Formula  Symmetry  System  Functional  Result
Pt1 S2 Sn1 Te2  P3m1, #156  +2% (0001) biaxial strain, out-of-plane dimension fixed  HSE06+D3(BJ)  density of states within about 0.2 eV of the Fermi level 0.167 states/eV per atom
Pd3Cu5  Cmmm  +2.4% uniaxial strain along [001]  LDA  density of states within about 0.2 eV of the Fermi level 0.378 states/eV per atom
Ag1 Al1 Zr1  P-6m2, #187  +1.5% axial strain in the [0001] direction  r²SCAN  density of states within about 0.2 eV of the Fermi level 0.558 states/eV per atom; mean Fermi velocity 4.273 10⁵ m/s; energy relative to the unstrained cell 1.165 meV/atom; uniaxial stress, positive in tension 1.542 GPa
Hf1 S2 Se2 Sn1  Cm, #8  ε = -4.5% along [001], all other strain components zero  r2SCAN+D3(BJ)  density of states within about 0.2 eV of the Fermi level 0.067 states/eV per atom; energy relative to the unstrained cell 17.91 meV/atom; uniaxial stress, positive in tension -5.389 GPa